Computed values

With CHGNet 0.3.0 (machine-learned potential), we obtain for PtS (space group P42/mmc) (-1% uniaxial strain along [100]) (remark: without LO-TO splitting) an ω_max(Γ) of 193 1/cm.
Calculations on Zn3InAlSe5S (space group R3) with HSE06 (remark: doubtful: it includes the strain energy of another functional's geometry) yield a Zn3InAlSe6–Zn3InAlS6 mixing energy (R3 endmembers as reference) of 5.869 meV/atom.
With SevenNet-0 (machine-learned potential), we obtain for NbAsS (space group Immm, No. 71) (-1.5% [001] uniaxial strain) a lowest optical-branch frequency at the BZ center (negative for an imaginary mode) of 69.29 1/cm.
Calculations on Ni2AuCu (space group C2/m, No. 12) with PBEsol yield a net magnetization of 0.20 μB per atom.
Calculations on HfSeS (space group P-3m1, No. 164) (superlattice period 4 + 4) with r2SCAN+D3(BJ) yield a density of 6.786 g/cm^3, an average nearest-neighbour interatomic distance of 2.588 Å, an a-axis lattice constant of 3.683 Å, a lattice parameter c of 24.13 Å, an average distance d_avg from S to the 3 nearest atoms of 2.542 Å and an average distance d_avg from Se to the 3 nearest atoms of 2.655 Å.
With r2SCAN, we obtain for AlAsO4 (space group Cmmm) a static k value of 11.6.
With HISS, we obtain for ordered Na0.5Li0.5InTe2 (space group I-4, No. 82) (sheared by +1.5% between the [001] and [100] axes) a computed electronic band gap of 2.45 eV.
Calculations on Sc2HfTaO (space group P4/mmm, No. 123) with CHGNet 0.3.0 (machine-learned potential) yield a C44 of 33.73 GPa, a Hill-averaged Poisson ratio of 0.355, a v_L (polycrystal) of 3.703 km/s, a polycrystalline shear wave velocity of 1.757 km/s and a θ_D from elastic constants of 225.2 K.
With HSE06, we obtain for Ba2IrNiO6 (space group Fm-3m, No. 225) ((001)-plane biaxial strain: +3%) a lowest optical-branch frequency at the BZ center (negative for an imaginary mode) of 97.73 1/cm.
Calculations on Ba2CaO3 (space group C2/c, No. 15) (sheared by +2.4% between the [001] and [010] axes) with r2SCAN yield an average nearest-neighbour interatomic distance of 2.320 Å, a minimum distance from O to its nearest neighbors of 2.183 Å and a distance from oxygen to the furthest atom in its first coordination sphere of 2.255 Å.
Calculations on NaCaBi (space group F-43m, No. 216) with PBEsol (remark: doubtful) yield a one-third of the trace of the high-frequency dielectric tensor of 8.144 and a static refractive index n(0) averaged over directions of 2.854.
Calculations on Ga5AlN6 (space group Cmmm, No. 65) ((001)-plane biaxial strain: +1%) with GFN1-xTB (tight binding) yield a strain energy E_s of 1.676 meV/atom and a mean in-plane stress σ_∥ (positive = tensile) of 2.372 GPa.
With PBEsol, we obtain for NiAlCu2 (space group I-4m2, No. 119) a cell volume per atom of 11.6 Å3/atom.
With rVV10, we obtain for laughing gas (N2O) (space group Pnma, No. 62) (external pressure of 1 GPa) a lowest optical-branch frequency at the BZ center (negative for an imaginary mode) of 31.99 1/cm.
With LDA, we obtain for YGaH6 (space group R-3m, No. 166) a lowest optical-branch frequency at the BZ center (negative for an imaginary mode) of 143.0 1/cm.
With PBEsol, we obtain for Rh2In2Sn (space group P-3m1, No. 164) (+3% biaxial strain in (0001), no Poisson relaxation) a computed electronic band gap of 0.00 eV.
With PET-OMat-S (machine-learned potential), we obtain for Hf3ZrTi2N6 (space group P4/mmm, No. 123) a G_VRH of 139.7 GPa, a VRH Young's modulus of 353.9 GPa, a C11 of 440.1 GPa, a C12 of 205.8 GPa, a C13 of 124.1 GPa and a C33 of 491.1 GPa.
With PBEsol+SOC, we obtain for Co5NiAl2 (space group I4/mmm) an electronic density of states near the Fermi level (within about 0.4 eV) of 1.345 states/eV per atom, a largest single-site spin moment (m_max) of 1.339 μB and a maximum magnitude of the site-projected orbital moment of 0.100 μB.
Calculations on Li2CdI4 (space group C2/m) with HSE06 yield a ΔE_f of -1.12 eV per atom.
Calculations on C15 NbCo2 (under uniaxial strain of +3% in the [111] direction, other dimensions fixed) with PBEsol yield a lowest optical-branch frequency at the BZ center (negative for an imaginary mode) of -82.20 1/cm.
With r2SCAN, we obtain for KNaTe (space group P-62m, No. 189) a ΔE_f of -1.19 eV per atom.
With PBEsol, we obtain for CsScO2 (space group P63/mmc) a ΔE_f of -2.66 eV per atom.
Calculations on HfMoGa (space group P4/nmm, No. 129) with TM yield an electronic density of states near the Fermi level (within about 0.4 eV) of 0.427 states/eV per atom.
Calculations on InAl5N6 (space group P31m, No. 157) with LAK (remark: doubtful: it includes the strain energy of another functional's geometry) yield a ΔE_f of -1.34 eV per atom.
With PET-OMat-S (machine-learned potential), we obtain for PbVAsO6 (space group P312, No. 149) a cell volume per atom of 13.3 Å3/atom.
With r2SCAN, we obtain for TiPtGe (space group P63/mmc) a ΔE_f of -0.76 eV per atom.
Calculations on AgAuSn4Bi6 (space group P1, No. 1) with PBEsol yield an electronic density of states near the Fermi level (within about 0.4 eV) of 0.249 states/eV per atom, a max. Γ phonon freq. (computed cell) of 150.6 1/cm and an AgSn2Bi3–AuSn2Bi3 mixing energy (Cc endmembers as reference) of 0.236 meV/atom.
Calculations on La2Y2Pt2O (space group I4/mmm, No. 139) with SevenNet-l3i5 (machine-learned potential) yield a ΔE_f of -1.50 eV per atom.
With optPBE-vdW, we obtain for Sb4Se3 (space group R-3m) (at 3 GPa) a cell volume per atom of 27.6 Å3/atom.
With PBEsol, we obtain for ZrSnO4 (space group P2_1/c, No. 14) (remark: doubtful: two programs disagree under PBEsol) a cell volume per atom of 12.5 Å3/atom.
Calculations on MnSnF6 (space group P-1, No. 2) (lattice fixed to that of CuSnF6) with r2SCAN yield a lowest optical-branch frequency at the BZ center (negative for an imaginary mode) of 124.8 1/cm.
Calculations on Zn4Ag3 (space group I4/mmm, No. 139) with PET-OMat-S (machine-learned potential) yield a ΔE_f of -0.04 eV per atom.